Computed values

When interstitial O near the interface of amorphous HfO2 on monolayer WS2 (0.3 Å into the monolayer WS2 from interface 1, bonded to 3 Hf at charge +1, bonded to 3 Hf at charge -2) is calculated with HSE06+D3(BJ) (remark: one site in one model; one charge is only metastable; the glass itself may hold the carrier; includes a wider rearrangement of the stack; the defect moves or rebonds away from this site; not converged with the cell's size; its depth differs with its charge; this method missed its lab check; includes rebonding), the vertical level above valence band of monolayer WS2 (charge +1 to 0) is 1.74 eV, the relaxation energy after the vertical transition (charge +1 to 0) is 2.70 eV and the mass-weighted displacement ΔQ between the charge states (+1/0) is 29.0 amu^½ Å.